Computed values

Crystal & Space group & System & Method & Remark & Result \\
\hline
MgIn8 & I4/mmm & - & GGA-PBEsol & doubtful & density of electronic states g(E) within roughly 0.4 eV on either side of the Fermi level 0.464 states/eV per atom \\
Nb$_3$TaAs$_2$P$_2$ & C2 & Pb$_{As}$ center (site 2 of 2), site fraction 1/8 & vdW-DF3-opt2 & - & density of electronic states g(E) within roughly 0.4 eV on either side of the Fermi level 0.389 states/eV per atom \\
Cu$_3$SbSe$_4$ & P$\bar{4}$3m & - & r²SCAN & - & density of electronic states g(E) within roughly 0.4 eV on either side of the Fermi level 0.398 states/eV per atom \\
Al$_7$Cu$_4$Co$_3$ & P4/mmm & Zn$_{Al}$ center (site 1 of 4), dopant: Zn, 14.3% & GGA-PBEsol & - & density of electronic states g(E) within roughly 0.4 eV on either side of the Fermi level 0.368 states/eV per atom; spin polarization P close to the Fermi level -0.95 %; largest atomic spin magnetic moment 0.498 μB \\